Calculated properties

- ordered CaCd0.5Zn1.5Te3 (P3m1): r2SCAN meta-GGA electron effective mass 0.16 m_e
- HfZrN2O (I4mm): HLE17 (remark: doubtful) electron effective mass 0.41 m_e